Simulation summary

PBEsol on r2SCAN+rVV10 geometries run on anatase TiO2 with 1 Y for Ti and 1 Sb for Ti in 16 formula units, lowest arrangement found, stress-free, space group C2, the ideal anatase cell's axes a ≤ b (remark: not checked against measurements) finished: mean Born effective charge of Ti along a = 6.27 e, mean Born effective charge of Ti along b = 6.27 e, mean Born effective charge of Ti along c = 5.40 e, mean Born effective charge of Sb along a = 5.47 e, mean Born effective charge of Sb along b = 5.47 e, mean Born effective charge of Sb along c = 5.36 e